crystal; space group; case; theory; remark; result
third intermediate in the aqueous cleavage of the Ge-N bond of GeF3-NH2 (a cluster model of the oxidised surface of a nitride of Ge) by F⁻; -; "3 further explicit waters, etchant at 1 mol/L, associative path; at this point: adduct"; ωB97M-V/SMD//B3LYP-D4; -; "Wiberg bond order between the central Ge and the leaving N 0.52; IAO-derived charge of the germanium center 1.85 e; leaving-nitrogen IAO charge -0.76 e; Ge-O Wiberg bond order (new bond) 0.82"
Ta_3 cluster on the clean wurtzite ZnO(101̄0) surface; -; lowest-energy motif found, surface reactions not excluded; r²SCAN+rVV10; "this method missed its lab check; may include a change of the surface itself; an atom lies within the surface; it reacts with the surface, and a lower structure may well be missing"; "per-atom dissociation energy of the supported cluster into isolated adatoms 0.09 eV; E/atom above the bulk metal -0.44 eV"
polar Pca2₁ phase of Hf₀.₅Zr₀.₅O₂ with 3.12 cat.% Be and compensating vacancies on 1.56% of O sites; -; (111) thin film, in-plane biaxial strain -2%, one Zr₁₆Hf₁₅BeO₆₃ quasirandom supercell, homogeneous ferroelectric switching with the path passing through the tetragonal polymorph; HSE06 on r²SCAN+rVV10 geometries; the tetragonal structure is distorted; theoretical band-gap energy (at the transition state) 5.53 eV
monoclinic (P21/c) Hf0.5Zr0.5O2 with Ba on 3.12% of the cation sites and compensating vacancies on 1.56% of the O sites; -; clamped to the polar phase's (111) plane at -1% biaxial strain, in its own lowest orientation, one quasi-random Zr16Hf15BaO63 cell; r²SCAN+rVV10; the monoclinic phase is strongly distorted; "average bond distance of Ba to its bonded neighbors 2.562 Å; average bond distance of Zr to its bonded neighbors 2.130 Å"
cubic SiC; F4̄3m; compressed along the [111] axis, cell otherwise free to relax; RPBE; -; "compressive load per unit instantaneous area at 12% axial shortening 70.8 GPa; compressive load per unit instantaneous area at 14% axial shortening 82.3 GPa; compressive load per unit instantaneous area at 16% axial shortening 92.5 GPa; compressive load per unit instantaneous area at 18% axial shortening 101.7 GPa; compressive load per unit instantaneous area at 20% axial shortening 109.3 GPa; compressive load per unit instantaneous area at 22% axial shortening 113.9 GPa"
reactant-side complex (gas-phase protolysis, BCl₃ + CH₃CH₂OH → BCl₂OCH₂CH₃ + HCl); -; 2S+1 = 1; PW6B95-D3(BJ)//ωB97X-D3(BJ); not checked against measurements; ΔH(298 K) relative to separated reactants -48.4 kJ mol⁻¹
Si₀.₅Ge₀.₅(100)(2×1) with two Cl per dimer (one on each atom); -; etch step (*Ge)(*Si)(*SiCl)GeCl + H(g) → (*Ge)(*SiCl)GeHCl + *Si• (H• breaking the Ge-Si back bond, from the Ge side), at a site with one Ge that starts bonded to Cl at 2.16, Si at 2.41, Si at 2.47 and Ge at 2.44 Å, whose 2.41 Å bond breaks, 1.22 nm² cell; HSE06-D3(BJ)//r²SCAN+rVV10; "not checked against measurements; one random arrangement of the alloy; other bonds change too"; reaction energy from separated reactants to product -0.77 eV
α-Al₂O₃; R3̄c; O-site C adjacent to Al-site Ga (C_O–Ga_Al), charge -1, spin 1/2, about C1 symmetry, nucleus: Al with 5 O at 1.87 to 2.08 Å and 1 C at 1.97 Å, 1.97 Å from the atom with the most spin; HSE; the isotropic part lacks core polarization; "aluminum-27 A-tensor principal value closest to zero 71.3 MHz; intermediate-magnitude principal value of the ²⁷Al hyperfine tensor 71.6 MHz; largest-magnitude principal component of A(²⁷Al) 95.7 MHz"
the gas-phase ligand exchange TaH2(CH3)Cl2 + BH3 → TaH3Cl2 + BH2CH3; -; -; ωB97X-D3(BJ); -; "r(Ta–H) for the bond formed in the first product 1.73 Å; MBO of the newly formed Ta–H bond in product 1 0.95; Hirshfeld charge q(Ta) in the first product 0.52 e; length of the newly formed B–C bond in the second product 1.56 Å; B-C Mayer BO (bond formed, product 2) 1.16; Hirshfeld atomic charge of B in the second reaction product 0.18 e"
amorphous 2:1:3 indium-gallium-zinc oxide; -; "O atom (bonded to 2 In and 2 Zn; 3.26 Å from the defect) at an O vacancy (charge 0; the missing O was bonded to 3 In and 1 Zn; nearest metals Zn at 1.9 Å, In at 1.9 Å, In at 2.1 Å, In at 2.3 Å and Ga at 3.3 Å)"; r²SCAN; "not checked against measurements; a learned potential made the glass; with the core hole its sign may differ"; "O 1s binding energy shift in the initial-state approximation, relative to the O mean in the pristine film 0.01 eV; initial-state oxygen 1s core-electron binding energy minus that of the same atom without the defect 0.01 eV"
one S atom on free-standing monolayer h-BN with a single B vacancy; -; where it lands; RPBE-D3(0) on r²SCAN+rVV10 geometries; -; total magnetic moment 1 Bohr magnetons
a-InGaZnO₄ terminated by OH at an areal density of 6.9 nm⁻²; -; band of the Al-O stretch of OH bonded to Al and In (2 modes per cell) at the reacting site before the step O-H* + O-AlMe2* → (O)2AlMe* + CH4 (earlier: AlMe3 monomer binds at O-H and loses Me as CH4), 1.2 nm² surface cell; r²SCAN+rVV10; "such values missed their lab check in r2SCAN+rVV10; one small patch, and a learned potential made the glass; noisy force constants"; "minimum harmonic wavenumber among the band's modes 516 1/cm; harmonic wave number of the uppermost mode in the band 546 1/cm; ν̃_harm (E ⊥ surface) 543 1/cm; infrared absorption wavenumber (harmonic approx., in-plane field) 521 1/cm"